formula	symmetry	system	method	remark	result
palladium tin phosphide (Pd7SnP2)	I4/mmm	Cl(i)	r2SCAN meta-GGA	in a cell of 20 atoms	binding energy E_b of one inserted Cl atom -0.53 eV; relaxation volume of one Cl interstitial 26.6 Å3
yttrium niobium sulfide (YNb4S8)	P63/mmc	(0001) surface	r2SCAN meta-GGA	-	surface energy σ 0.8 J/m²